Computed values

Within r²SCAN with semicore states, an O atom (bonded to 2 Ga and 2 Zn at 1.88 to 2.16 Å) in amorphous Ga-Zn-O with Ga:Zn = 1:1 (undefected host, quenched structure no. 3) (remark: such values missed their lab check; a learned potential made the glass) is found to have a nuclear quadrupole coupling constant C_Q of ¹⁷O of 2.03 MHz.

Within LAK on r²SCAN geometries, an O atom (bonded to 1 Ga and 2 Zn at 1.83 to 1.97 Å) (the lower in coupling of 2 such) in In-Ga-Zn oxide (amorphous, 1:3:6 metal atomic ratio) (undefected host, quenched structure no. 8) (remark: such values missed their lab check; a learned potential made the glass) is found to have a nuclear quadrupole coupling constant C_Q of ¹⁷O of 3.88 MHz.

Within LAK on r²SCAN geometries, an O atom (bonded to 2 In and 2 Ga; 3.76 Å from the defect) at an O vacancy (charge +2; the missing O was bonded to 4 In; nearest metals In at 2.2 Å, In at 2.4 Å, In at 2.7 Å, In at 2.7 Å and In at 3.3 Å) in amorphous In-Ga-O with In:Ga = 3:1 (remark: such values missed their lab check; a learned potential made the glass; includes a lasting rearrangement of the glass) is found to have a nuclear quadrupole coupling constant C_Q of ¹⁷O of -2.21 MHz.

An O atom (bonded to 3 In; 3.66 Å from the defect) at an O vacancy holding two H (charge +2; as one H on metal and a hydroxyl; the missing O was bonded to 3 In; nearest metals In at 2.0 Å, In at 2.1 Å, In at 2.3 Å, Zn at 3.4 Å and In at 3.6 Å) in amorphous In-Zn oxide (In:Zn = 5:1) was studied in r2SCAN meta-GGA (remark: such values missed their lab check; a learned potential made the glass), where its nuclear quadrupole coupling constant C_Q of ¹⁷O equals 4.78 MHz and its quadrupolar asymmetry equals 0.56.

An O atom (bonded to 3 Ga at 1.84 to 2.04 Å) in non-crystalline Ga2O3 (undefected host, quenched structure no. 8) was studied in r²SCAN with semicore states (remark: such values missed their lab check; a learned potential made the glass), where its nuclear quadrupole coupling constant C_Q of ¹⁷O equals 5.57 MHz.

Within HSE06 on r²SCAN geometries, an O atom (bonded to 2 In and 1 Ga; 2.80 Å from the defect) at interstitial H (charge -1; as H on metal; nearest metals Ga at 1.5 Å, Ga at 2.8 Å, Ga at 3.0 Å, Ga at 3.3 Å and In at 3.4 Å) in amorphous In-Ga-O with In:Ga = 1:2 (remark: such values missed their lab check; a learned potential made the glass; usually not the lowest form at this charge) is found to have a nuclear quadrupole coupling constant C_Q of ¹⁷O of 5.70 MHz.

An O atom (bonded to 1 Ga and 2 Zn; to 2 Ga and 2 Zn without the defect; 2.48 Å from the defect) at an O vacancy holding one H (charge +1; as H on metal; the missing O was bonded to 2 Ga and 1 Zn; nearest metals Ga at 1.8 Å, Ga at 2.2 Å, Zn at 2.4 Å, Ga at 2.9 Å and Ga at 3.1 Å) in amorphous Ga-Zn oxide (Ga:Zn = 5:1) was studied in HSE06 on r²SCAN geometries (remark: such values missed their lab check; a learned potential made the glass), where its nuclear quadrupole coupling constant C_Q of ¹⁷O equals 3.82 MHz.

An O atom (bonded to 2 In and 2 Zn; 3.76 Å from the defect) at interstitial H (charge +1; as a hydroxyl; nearest metals Zn at 2.3 Å, Zn at 2.4 Å, In at 2.6 Å, In at 2.8 Å and In at 2.9 Å) in amorphous In-Zn oxide (In:Zn = 1:3) was studied in LAK on r²SCAN geometries (remark: such values missed their lab check; a learned potential made the glass; the sign means little, as η is near 1), where its nuclear quadrupole coupling constant C_Q of ¹⁷O equals 2.44 MHz.

Within HSE06 on r²SCAN geometries, an O atom (bonded to 1 In, 1 Ga and 2 Zn; 2.57 Å from the defect) at an O vacancy holding two H (charge +2; as one H on metal and a hydroxyl; the missing O was bonded to 2 In and 1 Ga; nearest metals Ga at 1.7 Å, In at 2.3 Å, In at 2.9 Å, In at 3.3 Å and Zn at 3.4 Å) in amorphous In-Ga-Zn oxide (In:Ga:Zn = 3:1:1) (remark: such values missed their lab check; a learned potential made the glass; includes a lasting rearrangement of the glass; the sign means little, as η is near 1) is found to have a nuclear quadrupole coupling constant C_Q of ¹⁷O of 2.63 MHz.

An O atom (neighbours Ga at 1.81 Å (which has 4 O), Ga at 2.01 Å (4 O), In at 2.11 Å (4 O); 2.4 Å from the defect) at interstitial H (charge -1; as H on metal; nearest metals Ga at 1.6 Å, In at 2.2 Å, Zn at 2.6 Å, Zn at 2.7 Å and Ga at 3.6 Å) in In-Ga-Zn oxide (amorphous, 1:1:2 metal atomic ratio) was studied in HSE06 on r²SCAN geometries (remark: such values missed their lab check; a learned potential made the glass; usually not the lowest form at this charge; includes a lasting rearrangement of the glass), where its nuclear quadrupole coupling constant C_Q of ¹⁷O equals 4.99 MHz and its quadrupolar asymmetry equals 0.54.

An O atom (bonded to 3 In; 3.53 Å from the defect) at an O vacancy with one H 2.7 Å away (charge -1; as H on metal; the missing O was bonded to 3 In; the metals nearest to the vacant site are Ga at 1.6 Å, In at 2.1 Å, In at 2.1 Å, In at 2.2 Å and In at 3.9 Å) in In-Ga-Zn oxide (amorphous, 10:1:1 metal atomic ratio) was studied in LAK on r²SCAN geometries (remark: such values missed their lab check; a learned potential made the glass; it may ionize in a larger cell; metals trap two of the electrons, and in HSE06 such forms are almost never as stable as charge +1), where its nuclear quadrupole coupling constant C_Q of ¹⁷O equals -4.14 MHz.

Within r2SCAN meta-GGA, an O atom (bonded to 3 In and 1 Zn; 3.01 Å from the defect) at an O vacancy holding two H (charge +2; as one H on metal and a hydroxyl; the missing O was bonded to 3 In; nearest metals In at 1.9 Å, In at 2.3 Å, In at 2.7 Å, Zn at 3.3 Å and Zn at 3.4 Å) in amorphous In-Zn-O with In:Zn = 1:1 (remark: such values missed their lab check; a learned potential made the glass; includes a lasting rearrangement of the glass) is found to have a nuclear quadrupole coupling constant C_Q of ¹⁷O of -2.86 MHz and a quadrupolar asymmetry of 0.29.

An O atom (bonded to 3 In and 1 Zn at 2.03 to 2.38 Å) in amorphous In-Zn-O with In:Zn = 2:1 (undefected host, quenched structure no. 3) was studied in LAK on r²SCAN geometries (remark: such values missed their lab check; a learned potential made the glass), where its nuclear quadrupole coupling constant C_Q of ¹⁷O equals 2.16 MHz.

Within LAK on r²SCAN geometries, an O atom (bonded to 2 In and 1 Ga at 1.82 to 2.10 Å) in amorphous In-Ga-O with In:Ga = 1:1 (undefected host, quenched structure no. 8) (remark: such values missed their lab check; a learned potential made the glass) is found to have a nuclear quadrupole coupling constant C_Q of ¹⁷O of 4.29 MHz.

Within HSE06 on r²SCAN geometries, an O atom (bonded to 2 Ga and 1 Zn; 3.06 Å from the defect) at interstitial H (charge -1; as H on metal; nearest metals Zn at 1.6 Å, Zn at 1.7 Å, Zn at 2.9 Å, Zn at 3.1 Å and Ga at 3.2 Å) in amorphous Ga-Zn-O with Ga:Zn = 1:2 (remark: such values missed their lab check; a learned potential made the glass; usually not the lowest form at this charge) is found to have a nuclear quadrupole coupling constant C_Q of ¹⁷O of 4.19 MHz.

Within HSE06 on r²SCAN geometries, an O atom (bonded to 2 In and 2 Ga; 3.54 Å from the defect) at an O vacancy (charge +2; the missing O was bonded to 3 Ga; nearest metals Ga at 2.4 Å, Ga at 2.8 Å, Ga at 2.9 Å, Ga at 3.2 Å and Ga at 3.3 Å) in In-Ga-Zn oxide (amorphous, 1:4:1 metal atomic ratio) (remark: such values missed their lab check; a learned potential made the glass; includes a lasting rearrangement of the glass) is found to have a nuclear quadrupole coupling constant C_Q of ¹⁷O of 3.54 MHz.

Within HSE06 on r²SCAN geometries, an O atom (bonded to 2 In and 2 Ga; 3.08 Å from the defect) at an O vacancy holding one H (charge +1; as H on metal; the missing O was bonded to 1 In, 1 Ga and 1 Zn; nearest metals Ga at 1.8 Å, Zn at 1.9 Å, In at 2.3 Å, Ga at 3.2 Å and Ga at 3.5 Å) in In-Ga-Zn oxide (amorphous, 3:2:1 metal atomic ratio) (remark: such values missed their lab check; a learned potential made the glass) is found to have a nuclear quadrupole coupling constant C_Q of ¹⁷O of 2.69 MHz.

Within r2SCAN meta-GGA, an O atom (bonded to 1 In, 1 Ga and 1 Zn; to 1 In, 1 Ga and 2 Zn without the defect; 3.38 Å from the defect) at interstitial H (charge +1; as a hydroxyl; nearest metals Zn at 2.4 Å, Zn at 2.4 Å, Zn at 2.7 Å, In at 2.8 Å and Ga at 2.9 Å) in a-InGaZnO4 at a low density of 5.24 g/cm³ (remark: such values missed their lab check; a learned potential made the glass; includes a lasting rearrangement of the glass; the sign means little, as η is near 1) is found to have a nuclear quadrupole coupling constant C_Q of ¹⁷O of 4.65 MHz and a quadrupolar asymmetry of 0.92.

An O atom (bonded to 3 Zn; 3.04 Å from the defect) at interstitial H (charge -1; as a hydroxyl; nearest metals Zn at 2.1 Å, Zn at 2.3 Å, Zn at 2.4 Å, In at 2.5 Å and In at 2.7 Å) in In-Ga-Zn oxide (amorphous, 2:1:3 metal atomic ratio) was studied in LAK on r²SCAN geometries (remark: such values missed their lab check; a learned potential made the glass; the structure isn't a minimum in HSE06; metals trap two of the electrons, and in HSE06 such forms are almost never as stable as charge +1; includes a lasting rearrangement of the glass), where its nuclear quadrupole coupling constant C_Q of ¹⁷O equals 4.44 MHz.

Within r2SCAN meta-GGA, an O atom (bonded to 2 Ga and 1 Zn; 3.30 Å from the defect) at interstitial H (charge +1; as a hydroxyl; nearest metals Ga at 2.3 Å, Zn at 2.4 Å, Ga at 2.5 Å, Ga at 2.5 Å and Zn at 2.6 Å) in amorphous Ga-Zn-O with Ga:Zn = 2:1 (remark: such values missed their lab check; a learned potential made the glass) is found to have a nuclear quadrupole coupling constant C_Q of ¹⁷O of 5.53 MHz and a quadrupolar asymmetry of 0.37.

An O atom (bonded to 2 In and 2 Ga at 1.86 to 2.23 Å) in In-Ga-Zn oxide (amorphous, 2:3:1 metal atomic ratio) (undefected host, quenched structure no. 4) was studied in r²SCAN with semicore states (remark: such values missed their lab check; a learned potential made the glass; the sign means little, as η is near 1), where its nuclear quadrupole coupling constant C_Q of ¹⁷O equals 2.47 MHz.

Within HSE06 on r²SCAN geometries, an O atom (neighbours Ga at 1.95 Å (which has 4 O), In at 2.23 Å (6 O), In at 2.24 Å (5 O), In at 2.35 Å (6 O); 2.42 Å from the defect) at an O vacancy (charge 0; the missing O was bonded to 2 In and 1 Ga; nearest metals In at 1.9 Å, In at 2.1 Å, Ga at 2.2 Å, In at 3.6 Å and In at 3.6 Å) in amorphous In-Ga oxide (In:Ga = 2:1) (remark: such values missed their lab check; a learned potential made the glass; it may ionize in a larger cell) is found to have a nuclear quadrupole coupling constant C_Q of ¹⁷O of -2.46 MHz and a quadrupolar asymmetry of 0.84.

Within HSE06 on r²SCAN geometries, an O atom (bonded to 2 Ga and 1 Zn; 3.51 Å from the defect) at interstitial H (charge +1; as a hydroxyl; nearest metals Ga at 2.4 Å, Zn at 2.6 Å, Ga at 2.7 Å, Ga at 3.3 Å and In at 3.4 Å) in amorphous In-Ga-Zn oxide (In:Ga:Zn = 1:2:1) (remark: such values missed their lab check; a learned potential made the glass) is found to have a nuclear quadrupole coupling constant C_Q of ¹⁷O of 4.73 MHz.

An O atom (bonded to 1 In and 2 Ga; 3.78 Å from the defect) at interstitial H (charge +1; as a hydroxyl; nearest metals Ga at 2.5 Å, In at 2.6 Å, Ga at 2.6 Å, In at 2.6 Å and Ga at 2.7 Å) in amorphous In-Ga-O with In:Ga = 1:5 was studied in HSE06 on r²SCAN geometries (remark: such values missed their lab check; a learned potential made the glass), where its nuclear quadrupole coupling constant C_Q of ¹⁷O equals 6.05 MHz.

Within LAK on r²SCAN geometries, an O atom (bonded to 2 In and 2 Zn at 2.06 to 2.13 Å) in amorphous In-Zn-O with In:Zn = 1:2 (undefected host, quenched structure no. 6) (remark: such values missed their lab check; a learned potential made the glass) is found to have a nuclear quadrupole coupling constant C_Q of ¹⁷O of 1.58 MHz.

An O atom (bonded to 3 In and 1 Zn; 3.45 Å from the defect) at interstitial H (charge -1; as a hydroxyl; nearest metals Ga at 2.3 Å, Zn at 2.4 Å, In at 2.7 Å, Zn at 2.8 Å and In at 2.9 Å) in In-Ga-Zn oxide (amorphous, 5:1:3 metal atomic ratio) was studied in HSE06 on r²SCAN geometries (remark: such values missed their lab check; a learned potential made the glass; it may ionize in a larger cell; metals trap two of the electrons, and in HSE06 such forms are almost never as stable as charge +1; includes a lasting rearrangement of the glass; the sign means little, as η is near 1), where its nuclear quadrupole coupling constant C_Q of ¹⁷O equals 2.69 MHz.

Within LAK on r²SCAN geometries, an O atom (bonded to 3 In and 2 Zn; 2.94 Å from the defect) at interstitial H (charge -1; as H on metal; nearest metals Zn at 1.7 Å, In at 1.9 Å, In at 3.1 Å, Zn at 3.2 Å and In at 3.2 Å) in In-Ga-Zn oxide (amorphous, 4:1:1 metal atomic ratio) (remark: such values missed their lab check; a learned potential made the glass; usually not the lowest form at this charge) is found to have a nuclear quadrupole coupling constant C_Q of ¹⁷O of 1.98 MHz.

An O atom (bonded to 2 In and 2 Zn; 2.73 Å from the defect) at an O vacancy (charge +2; the missing O was bonded to 1 In and 3 Zn; nearest metals Zn at 2.2 Å, In at 2.3 Å, Zn at 2.3 Å, Zn at 2.5 Å and Zn at 3.3 Å) in amorphous In-Zn-O with In:Zn = 1:5 was studied in LAK on r²SCAN geometries (remark: such values missed their lab check; a learned potential made the glass), where its nuclear quadrupole coupling constant C_Q of ¹⁷O equals 2.57 MHz.